Calculations on CoNi2Pd2 [R3m] with EAM (force field) yield a volume of 13 Å³ per atom.